diffusion of the interstitial C along the coincidence interface of Si-terminated CoSi2(111) with bcc Ta(110), matched at 5:8 surface cells, rotated by 24.7°, Ta strained by 0.5% and -1.5% by RPBE (remark: the same calculation in r2SCAN missed its lab check; an idealized interface; the defect probably lies lower away from the interface; the defect's lowest form includes an antisite, and might come apart; some host atoms leave their sites in the lowest form) => segregation energy relative to the same defect in bulk CoSi2 (negative = favourable) -2.95 eV